{"formula": "defect complex of an oxygen vacancy and an added hydrogen atom near the a-Al2O3/a-InGaZn4O7 heterointerface", "case": "0.1 Å into the a-Al2O3 from interface 1", "xc": "DFT-r2SCAN", "remark": "one site in one model; the glass itself may hold the carrier; the passivant doesn't stay bonded at the defect; a nearby site is lower; a lower state of another sort isn't counted; includes a wider rearrangement of the stack; the same calculation in HSE06 missed its lab check", "transition level above valence band of amorphous InGaZn4O7 (+3/+1) [eV]": 1.12}
{"formula": "an O vacancy near the interface of amorphous HfO2 on amorphous InGaZn4O7", "case": "0.9 Å into the amorphous InGaZn4O7 from interface 2, at a site bonded to 1 Hf + 1 In + 2 Zn", "xc": "TASK", "remark": "one site in one model; the glass itself may hold the carrier; a nearby site is lower; a lower state of another sort isn't counted; not converged with the cell's size; a lower structure may be missing; the same calculation in HSE06 missed its lab check", "transition level above valence band of amorphous InGaZn4O7 (+2/+1) [eV]": 0.42}